First-principles data

When the reaction O-H* + Ru(tmm)(CO)3 → O-Ru(CO)3(tmm·H)* (Ru(tmm)(CO)3 = tricarbonyl(trimethylenemethane)ruthenium) at a full inhibitor layer of bis(dimethylamino)dimethylsilane (bound by SiMe2(NMe2)2 + H* → SiC4H12N* + C2H7N; 1.8 per nm²) on amorphous Al2O3 with 7.2 OH/nm² (at a gas pressure of 10 Pa, in a 1.11 nm² simulation cell) is calculated with transition-state theory on optB88-vdW//r2SCAN+rVV10 (remark: not checked against measurements; an unconfirmed saddle; one patch of a glass that a learned potential made; the product can fall back, so it assumes a further step that takes 1 s; the slab has a lower form; with estimated vibrations), the log10 of the net turnover frequency in s⁻¹ at 150 °C, neglecting competing reactions is -20.9, the log10 of the net turnover frequency in s⁻¹ at 250 °C, neglecting competing reactions is -19.6 and the log10 of the net turnover frequency in s⁻¹ at 350 °C, neglecting competing reactions is -18.7.

We ran transition-state theory on optB88-vdW//r2SCAN+rVV10 on the reaction Ru(tmm)(CO)3 → Ru(tmm)(CO)2* + CO* (Ru(tmm)(CO)3 = tricarbonyl(trimethylenemethane)ruthenium) at a full inhibitor layer of 3-hexyne (bound by hexyne → C6H9* + ½ H2; 3.2 per nm²) on bare (0001) face of ruthenium (at a gas pressure of 10 Pa, in a 1.57 nm² simulation cell) (remark: not checked against measurements; with estimated vibrations) and found that its log10 of the net turnover frequency in s⁻¹ at 150 °C, neglecting competing reactions is -17.7, its log10 of the net turnover frequency in s⁻¹ at 250 °C, neglecting competing reactions is -14.6 and its log10 of the net turnover frequency in s⁻¹ at 350 °C, neglecting competing reactions is -12.4.

We ran transition-state theory on r2SCAN+rVV10 on the reaction Mo(PhEt)* + H2 → Mo(H2)* + PhEt (with further changes of bonds, with the co-reactant's H-H bond parted) on amorphous Si3N4 with 4.3 NH2 and 4.3 NH per nm², carrying the product of Mo(PhEt)2 → Mo(PhEt)* + PhEt (at a gas pressure of 10 Pa, in a 1.16 nm² simulation cell) (remark: not checked against measurements; a lower path may exist; its edge-sharing tetrahedra may be unusually reactive; one patch of a glass that a learned potential made; other bonds change too; the precursor's own reaction is doubtful; the saddle covers only part of the step; the slab has a lower form) and found that its log10 of the net turnover frequency in s⁻¹ at 150 °C, neglecting competing reactions is -14.7, its log10 of the net turnover frequency in s⁻¹ at 250 °C, neglecting competing reactions is -11.2, its log10 of the net turnover frequency in s⁻¹ at 350 °C, neglecting competing reactions is -8.9 and its log10 of the net turnover frequency in s⁻¹ at 450 °C, neglecting competing reactions is -7.2.

When the reaction HfCp(NMe2)3 → C11H22HfN3* + H* (by C-H scission; HfCp(NMe2)3 = (cyclopentadienyl)tris(dimethylamido)hafnium) at a full inhibitor layer of pyrrole (bound by pyrrole → C4H4N* + ½ H2; 4.0 per nm²) on bare Cu(111) (1.48 nm² cell, gas at 10 Pa) is calculated with transition-state theory on r2SCAN+rVV10 (remark: not checked against measurements; a product has no bond to the surface, and might desorb; an unconfirmed saddle; assumes that the H is carried off; the inhibitors move aside, over an unknown barrier; with estimated vibrations), the log10 of the net turnover frequency in s⁻¹ at 150 °C, neglecting competing reactions is -2.9, the log10 of the net turnover frequency in s⁻¹ at 250 °C, neglecting competing reactions is -2.8 and the log10 of the net turnover frequency in s⁻¹ at 350 °C, neglecting competing reactions is -2.8.

When the reaction Hthd → thd* + H* (by O-H scission; Hthd = 2,2,6,6-tetramethyl-3,5-heptanedione (enol)) on bare (110) face of molybdenum (at a gas pressure of 10 Pa, in a 1.54 nm² simulation cell) is calculated with transition-state theory on optB88-vdW//r2SCAN+rVV10 (remark: r2SCAN+rVV10 missed its lab check on sticking probabilities), the log10 of the net turnover frequency in s⁻¹ at 150 °C, neglecting competing reactions is 4.3, the log10 of the net turnover frequency in s⁻¹ at 250 °C, neglecting competing reactions is 4.2, the log10 of the net turnover frequency in s⁻¹ at 350 °C, neglecting competing reactions is 4.2 and the log10 of the net turnover frequency in s⁻¹ at 450 °C, neglecting competing reactions is 4.2.

We ran transition-state theory on r2SCAN+rVV10 on the reaction [C4H9S]* + MoOF4 → F* + [C4H9S]MoOF3* at a full inhibitor layer of butanethiol (bound by BuSH → C4H9S* + ½ H2; 5.6 per nm²), less one molecule per cell, on clean (100)-oriented TiN surface (at a gas pressure of 10 Pa, in a 1.78 nm² simulation cell) (remark: not checked against measurements; from a constrained structure, not a true saddle; in the adsorbed product the ligand only bridges to the surface; the adsorbed precursor is ionized, so this holds only at about one per cell; the product can fall back, so it assumes a further step that takes 1 s; the rate leaves out the wait in a deeper state, so may be far too fast; the reference layer relaxed to a lower form; the top may be a constrained point on the way into the layer; with estimated vibrations) and found that its log10 of the net turnover frequency in s⁻¹ at 250 °C, neglecting competing reactions is 3.3, its log10 of the net turnover frequency in s⁻¹ at 400 °C, neglecting competing reactions is 1.4 and its log10 of the net turnover frequency in s⁻¹ at 550 °C, neglecting competing reactions is -1.4.

We ran transition-state theory on optB88-vdW//r2SCAN+rVV10 on the reaction C4H10O3P* + H2O → BuPO3H2 + OH* at a full inhibitor layer of butylphosphonic acid (bound by BuPO3H2 → PC4H10O3* + ½ H2; 5.4 per nm²) on bare W(110) (1.48 nm² cell, gas at 10 Pa) (remark: r2SCAN+rVV10 missed its lab check on layers' densities and losses; other bonds change too; the loss may only thin the layer) and found that its log10 of the net turnover frequency in s⁻¹ at 150 °C, neglecting competing reactions is -11.2, its log10 of the net turnover frequency in s⁻¹ at 250 °C, neglecting competing reactions is -9.0, its log10 of the net turnover frequency in s⁻¹ at 350 °C, neglecting competing reactions is -7.5 and its log10 of the net turnover frequency in s⁻¹ at 450 °C, neglecting competing reactions is -6.4.

When the reaction [C4H9S]* + HfCp2Cl2 → Cl* + [C4H9S]Hf(C5H5)2Cl (HfCp2Cl2 = dichlorobis(cyclopentadienyl)hafnium) at a full inhibitor layer of butanethiol (bound by BuSH + OH* → C4H9S* + H2O; 3.3 per nm²) on amorphous HfO2 with 6.7 OH per nm² (1.19 nm² cell, gas at 10 Pa) is calculated with transition-state theory on ωB97M-V//r2SCAN+rVV10 (remark: not checked against measurements; an unconfirmed saddle; one patch of a glass that a learned potential made; the separated products may be too high; with estimated vibrations), the log10 of the net turnover frequency in s⁻¹ at 150 °C, neglecting competing reactions is -3.2, the log10 of the net turnover frequency in s⁻¹ at 250 °C, neglecting competing reactions is -1.6 and the log10 of the net turnover frequency in s⁻¹ at 350 °C, neglecting competing reactions is -1.0.